Computed values

Ir6Rh6TiAl3 (Fmm2) by vdW-DF3-opt1 (remark: doubtful: it includes the strain energy of another functional's geometry) => formation energy -0.48 eV per atom
Cs2SrMgBr6 (Fm-3m) by MACE-MPA-0+D3(BJ) (machine-learned potential) => formation energy -2.12 eV per atom
Sb4SeTe5 (Imm2) by r2SCAN => formation energy 0.03 eV per atom
Ni4Pt4Cu (I4/mmm) by SOGGA (remark: doubtful: it includes the strain energy of another functional's geometry) => formation energy -0.01 eV per atom
Au8Ga3Sn2 (C2/m) by r2SCAN => formation energy -0.08 eV per atom
In3Ga2Te5 (C2/m) by PBEsol => formation energy -0.26 eV per atom
Mg4IrRhGe2 (P-6m2) by r2SCAN => formation energy -0.52 eV per atom
Hf2AsP (R3m) by PBEsol => formation energy -1.23 eV per atom